First-principles data

RPBE//rev-vdW-DF2 run on Ru(Me-amd)2(CO)2 adsorbed on Ru(0001) precovered with 5.0 H per nm², 1.59 nm² cell, Me-amd: N,N'-dimethylacetamidinate (remark: the same calculation in rev-vdW-DF2 missed its lab check on clean surfaces; the search may have missed a lower arrangement of the layer) finished: adsorption energy (negative values indicate binding) = -0.09 eV, change in adsorption energy relative to the clean surface (positive = weaker binding) = 0.08 eV
HSE06-D3//r2SCAN+rVV10 run on AlMe2(OiPr) adsorbed on fluorinated monoclinic HfO2(001), with 7.6 bridging F per nm², molecular adsorption, coverage 0.95 nm⁻² (remark: not checked against measurements; one of several forms of this termination; counts from the monomer, though the vapour can be largely dimers; the surface is metastable, as it has a lower form) finished: E_ads (negative for stable adsorption) = -3.02 eV
r2SCAN+rVV10 run on Y(MeCp)3 adsorbed on bare Cu(111), molecular adsorption, coverage 0.67 nm⁻² (remark: this method missed its lab check) finished: E_ads (negative for stable adsorption) = -1.32 eV
RPBE-D3//r2SCAN+rVV10 run on adsorbed SnCl₄ on unpassivated Ge(100) with a p(2×2) buckled-dimer reconstruction, molecular adsorption, coverage 0.78 nm⁻² (remark: the same calculation in r2SCAN+rVV10 missed its lab check; partly dissociated, with a bond stretched by over 18%; the gap nearly closes, so it's sensitive to the cell and method; at best metastable, as a reacted form is lower in r2SCAN+rVV10) finished: E_ads (negative for stable adsorption) = -2.77 eV
rev-vdW-DF2 run on GeH₄ on TiN(111) terminated by a complete O layer in the following N positions, with H on one third of the O, molecular adsorption, coverage 1.08 nm⁻² (remark: not checked against measurements; an idealized termination) finished: E_ads (negative for stable adsorption) = -0.27 eV
HSE06-D3//r2SCAN+rVV10 run on TiCl₄ on the (0001) face of hydroxylated hexagonal La₂O₃ with 10.0 OH/nm², molecular adsorption, coverage 0.83 nm⁻² (remark: not checked against measurements; one of several forms of this termination; the surface is metastable, as it has a lower form; a bond of the surface opens) finished: E_ads (negative for stable adsorption) = -4.01 eV
rev-vdW-DF2 run on c-CH₂CH₂CH₂CH₂CHCH/W(110) (remark: this method missed its lab check) finished: adsorption energy (negative values indicate binding) = -1.85 eV, formation energy ΔE_f with respect to gaseous CH₄ and H₂ = 3.38 eV
rev-vdW-DF2//r2SCAN+rVV10 run on RuCp2 adsorbed on Si(100)-(2×1), with one Cl on each dimer atom, molecular adsorption, coverage 0.85 nm⁻² (remark: not checked against measurements) finished: E_ads (negative for stable adsorption) = -0.47 eV